Simulation summary

## C5H5 on Rh(100)
RPBE//rev-vdW-DF2 results
remark: the same calculation in rev-vdW-DF2 missed its lab check
formation energy referenced to gas-phase CH4 and H2: 5.10 eV

## Al(acac) adsorbed on Al/Cu-terminated η2-CuAl(001) (axes b < c < a), acac: acetylacetonate
r²SCAN+rVV10//rev-vdW-DF2 results
remark: the same calculation in rev-vdW-DF2 missed its lab check
ΔE_form (ref. Al(s), CH4(g), H2O(g), H2(g)): 3.29 eV

## NH2/ScSi(010) (Sc/Si-terminated, axis convention c < a < b)
r²SCAN+rVV10//rev-vdW-DF2 results
remark: the same calculation in rev-vdW-DF2 missed its lab check
formation energy referenced to gas-phase NH3 and H2: -1.45 eV

## interstitial hydrogen near the 4H-SiC(11-20)/SiO2 interface, d = 1.8 Å into a-SiO2 (interface 1), coordination 1 O for charge +1 and 1 O for charge -1, Fermi level at the 4H-SiC valence-band maximum, μ from H2 molecules
HSE results
remark: one site in one model; the H stays a proton, with its electrons on the stack's own atoms; not checked against measurements
E_f (q = 0): -0.49 eV
E_f (q = -1): 0.99 eV

## N-precovered Ir(111) (5.8 N per nm²) with adsorbed Ir(C2H4), supercell area of 1.03 nm²
RPBE//rev-vdW-DF2 results
remark: the same calculation in rev-vdW-DF2 missed its lab check on clean surfaces
formation energy (reference species: Ir(s), CH4(g), H2(g)): 2.96 eV
ΔΔE_ads vs. clean surface (positive = weaker binding): 0.47 eV

## oxygen vacancy near the interface between amorphous Al2O3 and ZnO(11-20), in a-Al2O3, 2.3 Å from interface 2, site bonded to 3 Al, E_F at the ZnO VBM, referenced to molecular O2
HISS results
remark: one site in one model; a nearby site is lower; a lower state of another sort isn't counted; not converged with the cell's size; a lower structure may be missing; not checked against measurements
E_f (q = +2): 0.33 eV

## O_i in the interfacial region of Al2O3 on Si(001), 1.9 Å into the Si from interface 2, the lower (001) face of Si against Al2O3, bonded to 2 Si at charge 0, bonded to 2 Si at charge -2, Fermi level at the VBM of Si, against O2 molecules
r²SCAN results
remark: one site in one model; not checked against measurements
E_f (q = 0): -3.27 eV

## CH2CH2OH adsorbed on Ru(0001) precovered with 5.9 CH3 per nm², 1.02 nm² cell
RPBE//rev-vdW-DF2 results
remark: the same calculation in rev-vdW-DF2 missed its lab check on clean surfaces
formation energy relative to CH4(g), H2O(g) and H2(g): 2.94 eV
ΔΔE_ads vs. clean surface (positive = weaker binding): 0.44 eV

## O_i near the a-SiO2/a-InGaZnO4 interface, 1.8 Å into the amorphous InGaZnO4 from interface 1, bonded to 1 In + 1 Si + 1 Zn at charge +2, bonded to 1 In + 1 Si + 1 Zn at charge -2, Fermi level at the VBM of amorphous InGaZnO4, against O2 molecules
HISS results
remark: one site in one model; includes a wider rearrangement of the stack; the defect moves or rebonds away from this site; not converged with the cell's size; its depth differs with its charge; not checked against measurements
E_f (q = -2): 5.47 eV

## OH on N(CH3)2-precovered Mo(110) (2.7 N(CH3)2/nm²), supercell area of 1.12 nm²
RPBE//rev-vdW-DF2 results
remark: the same calculation in rev-vdW-DF2 missed its lab check on clean surfaces
formation energy referenced to gas-phase H2O and H2: -0.81 eV
ΔΔE_ads vs. clean surface (positive = weaker binding): 0.07 eV

## SiI adsorbed on Si-terminated Mo3Si(110) precovered with 17.7 Si per nm², 1.35 nm² cell
RPBE//rev-vdW-DF2 results
remark: the same calculation in rev-vdW-DF2 missed its lab check on clean surfaces; the surface itself rearranges; the search may have missed a lower arrangement of the layer
formation energy relative to SiH4(g), HI(g) and H2(g): -1.14 eV
ΔΔE_ads vs. clean surface (positive = weaker binding): 0.03 eV

## AlH(CH3) adsorbed on Al-terminated RuAl(100) precovered with 1.9 dmbd per nm², 1.61 nm² cell, dmbd: 2,3-dimethylbutadiene
rev-vdW-DF2 results
remark: this method missed its lab check on clean surfaces; the program warned about an electronic state
formation energy relative to Al(s) and CH4(g): -0.09 eV

## adsorbed CCCHCCF2 on θ-CuAl2(101) with mixed Al/Cu termination
r²SCAN+rVV10//rev-vdW-DF2 results
remark: the same calculation in rev-vdW-DF2 missed its lab check
formation energy relative to CH4(g), HF(g) and H2(g): 9.40 eV

## N_O centre near the interface of Al2O3-capped Al0.25Ga0.75N(0001), 1.7 Å into the amorphous Al2O3 from interface 2, the N face, (000-1), of Al0.25Ga0.75N against Al2O3, at a site bonded to 3 Al, Fermi level at the VBM of Al0.25Ga0.75N, against N2 molecules and O2 molecules
r²SCAN results
remark: one site in one model; not checked against measurements
E_f (q = +1): 5.47 eV
E_f (q = 0): 5.16 eV

## SiClI/NiSi(010) (Ni/Si-terminated, axis convention b < a < c)
rev-vdW-DF2 results
remark: this method missed its lab check
ΔE_f [HCl(g)/SiH4(g)/HI(g)/H2(g) reference]: -3.07 eV

## interstitial O near the interface of amorphous HfO2 on amorphous InGaZnO4, 3.8 Å into the amorphous HfO2 from interface 1, bonded to 3 Hf at charge +2, bonded to 1 Ga + 2 Hf + 1 In at charge -2, Fermi level at the VBM of amorphous InGaZnO4, against O2 molecules
HISS results
remark: one site in one model; its depth differs with its charge; not checked against measurements
E_f (q = -2): 5.70 eV

## interstitial N2 molecule in amorphous In-Ga-Zn oxide (In:Ga:Zn = 3:1:2), adjacent to a void, where the charge 0 state is an N2 molecule with no metal bound to either N, Fermi energy at the conduction band edge, relative to gaseous N2
HSE results
remark: a learned potential made the glass; not checked against measurements; without dispersion; one site in one model
E_f (q = 0): 0.15 eV

## Hf(CH3O)(MeCp)2(CH2) adsorbed on Hf/N-terminated HfN(100)
RPBE//rev-vdW-DF2 results
remark: the same calculation in rev-vdW-DF2 missed its lab check
ΔE_form (ref. Hf(s), CH4(g), H2O(g), H2(g)): 14.13 eV

## an O vacancy near the interface of HfO2/SiO2 on Si(001), 1.8 Å into the amorphous HfO2 from interface 3, the second interface of SiO2 with HfO2, at a site bonded to 3 Hf, Fermi level at the VBM of Si, against O2 molecules
HISS results
remark: one site in one model; not checked against measurements
E_f (q = +1): 5.62 eV
E_f (q = 0): 7.00 eV

## interstitial F in amorphous InGaZnO4 of low density (5.53 g/cm³), at a site where it rests at charge -1 as a fluoride ion, with F bonded to Zn at 2.00 Å, In at 2.06 Å, Fermi level at the conduction band minimum, against ½F2
DD-PBE0 results
remark: a learned potential made the glass; not checked against measurements; one site in one model
E_f (q = -1): -4.43 eV

## Si vacancy near the interface in a Hf0.5Zr0.5O2/SiO2/Si(001) stack, SiO2 on the upper Si(001) face, interface 1, 1.7 Å into the Si, site with 4 Si bonds, E_F = E_VBM(Si), μ from Si
HISS results
remark: one site in one model; a nearby site is lower; a lower state of another sort isn't counted; the defect moves or rebonds away from this site; includes a wider rearrangement of the stack; not checked against measurements
E_f (q = +1): 3.22 eV

## interstitial H near the interface of ZrO2/SiO2 on Si(001), 0.3 Å into the amorphous SiO2 from interface 4, the lower (001) face of Si against SiO2, bonded to 1 O at charge +1, bonded to 1 Si at charge -1, Fermi level at the VBM of Si, against H2 molecules
r²SCAN results
remark: one site in one model; its depth differs with its charge; not checked against measurements
E_f (q = +1): 0.64 eV
E_f (q = -1): 1.06 eV

## Ga_i near the a-HfO2/a-InGaZn4O7 interface, 6.8 Å into the amorphous InGaZn4O7 from interface 1, bonded to 5 O at charge +3, Fermi level at the VBM of amorphous InGaZn4O7, against α-Ga
r²SCAN results
remark: one site in one model; includes a wider rearrangement of the stack; the defect moves or rebonds away from this site; not converged with the cell's size; not checked against measurements
E_f (q = +3): -5.35 eV